First-principles data

formula  symmetry  system  method  ΔE_sub [eV]
Rb2NaInI4  P2/m, #10  Tl replacing In, 1 in every 4 substituted  HSE06  -0.48
Ti4TaV3C4  R3m, #160  Mg replacing Ti (site 2 of 2), 1 in every 8 substituted  HSE06  1.93
Al5N3O3  Pmm2, #25  F replacing O (2-fold site), 1 in every 12 substituted  r2SCAN  1.85
ordered Sn0.5GeSi1.5N4  R-3m, #166  As replacing N (next to 1 Ge and 3 Si), 1 in every 16 substituted  r2SCAN  4.44